First-principles data

[DFT-r2SCAN] La2Hf2O5Se2 (space group I4/mmm): K = 109 GPa
[DFT-r2SCAN] Sc5ZrAl4 intermetallic (space group P4/mmm): K = 79.1 GPa